Calculated properties

According to DFT-HSE06, Bi in place of Si at the interface of C49-TiSi2(010) on Si(001) (1.69×10¹⁴ per cm²) (remark: the contact is strongly strained; a lone dopant may differ; an idealized interface; the same calculation in r2SCAN failed its lab check) has an energy relative to the main interface site (in place of Si, in the interior of Si) of 1.47 eV, an energy relative to the main interface site (in place of Si, in the third atomic layer of Si) of 0.89 eV, an energy relative to the main interface site (in place of Si, in the first atomic layer of C49-TiSi2) of 0.00 eV and an energy relative to the main interface site (in place of Si, in the interior of C49-TiSi2) of 3.14 eV.
At the DFT-r2SCAN level, P in place of N at the interface of AlN on GaN(0001) (2.85×10¹⁴ per cm²) shows an energy relative to the main interface site (in place of N, in the interior of GaN) of 0.00 eV, an energy relative to the main interface site (in place of N, in the sixth atomic layer of GaN) of 0.00 eV, an energy relative to the main interface site (in place of N, in the fourth atomic layer of GaN) of 0.00 eV, an energy relative to the main interface site (in place of N, in the second atomic layer of GaN) of 0.00 eV and an energy relative to the main interface site (in place of N, in the interior of AlN) of 1.51 eV.
According to DFT-r2SCAN, Si substituting for Ga or In at the In0.5Ga0.5As/InP(001) interface (1.43×10¹⁴ per cm²) (remark: another sort of site lies lower) has an energy relative to the main interface site (in place of In, in the third atomic layer of InP) of 0.05 eV, an energy relative to the main interface site (in place of In, in the first atomic layer of InP) of 0.00 eV, an energy relative to the main interface site (in place of Ga, in the second atomic layer of In0.5Ga0.5As) of 0.11 eV, an energy relative to the main interface site (in place of Ga, in the interior of In0.5Ga0.5As) of 0.08 eV and an energy relative to the main interface site (in place of In, in the interior of In0.5Ga0.5As) of -0.03 eV.
At the DFT-r2SCAN level, In substituting for Si at the Si(001)/SiO2 interface (graded model) (1.69×10¹⁴ per cm²) (remark: energies inside the insulator are largely the cost of charging the slab; a lone dopant may differ; an idealized interface; this method failed its lab check) shows an energy relative to the main interface site (in place of Si, in the interior of Si) of 0.32 eV, an energy relative to the main interface site (in place of Si, in the sixth atomic layer of Si) of 0.31 eV, an energy relative to the main interface site (in place of Si, in the third atomic layer of Si) of 0.11 eV, an energy relative to the main interface site (in place of Si, in the first atomic layer of Si) of 0.68 eV, an energy relative to the main interface site (in place of Si, in the second atomic layer of Si) of 0.00 eV and an energy relative to the main interface site (in place of Si, in the interior of SiO2) of 5.92 eV.
At the DFT-r2SCAN level, P in place of As at the interface of Al0.5Ga0.5As on GaAs(001) (1.56×10¹⁴ per cm²) shows an energy relative to the main interface site (in place of As, in the interior of GaAs) of 0.06 eV, an energy relative to the main interface site (in place of As, in the seventh atomic layer of GaAs) of 0.06 eV, an energy relative to the main interface site (in place of As, in the third atomic layer of GaAs) of 0.06 eV, an energy relative to the main interface site (in place of As, in the first atomic layer of GaAs) of 0.03 eV, an energy relative to the main interface site (in place of As, in the second atomic layer of Al0.5Ga0.5As) of 0.00 eV and an energy relative to the main interface site (in place of As, in the interior of Al0.5Ga0.5As) of 0.00 eV.
At the DFT-r2SCAN level, untwinned (type-A) NiSi2(111)/Si(111) heterointerface with Al atoms occupying Si sites (1.95×10¹⁴ per cm²) (remark: an idealized interface; this method failed its lab check) shows an energy relative to the main interface site (in place of Si, in the interior of NiSi2) of -0.43 eV.
According to DFT-r2SCAN, Ti substituting for Ni at the NiSi(100)/Si(111) interface (1.3×10¹⁴ per cm²) (remark: another sort of site lies lower; the contact is strongly strained; an idealized interface; this method failed its lab check) has an energy relative to the main interface site (as an interstitial, in the interior of Si) of 1.89 eV, an energy relative to the main interface site (as an interstitial, in the interface) of -0.20 eV, an energy relative to the main interface site (in place of Si, in the interface) of -0.21 eV, an energy relative to the main interface site (in place of Ni, in the first atomic layer of NiSi) of 0.03 eV, an energy relative to the main interface site (in place of Ni, in the fourth atomic layer of NiSi) of 0.00 eV and an energy relative to the main interface site (in place of Ni, in the interior of NiSi) of 0.61 eV.
According to DFT-r2SCAN, substitutional Al on the Si site at the NiSi(101)/Si(111) interface (1.95×10¹⁴ per cm²) (remark: an idealized interface; this method failed its lab check) has an energy relative to the main interface site (in place of Si, in the interior of Si) of 1.53 eV, an energy relative to the main interface site (in place of Si, in the sixth atomic layer of Si) of 1.48 eV, an energy relative to the main interface site (in place of Si, in the third atomic layer of Si) of 1.27 eV, an energy relative to the main interface site (in place of Si, in the first atomic layer of Si) of 1.11 eV, an energy relative to the main interface site (in place of Si, in the first atomic layer of NiSi) of 0.13 eV and an energy relative to the main interface site (in place of Si, in the second atomic layer of NiSi) of 0.18 eV.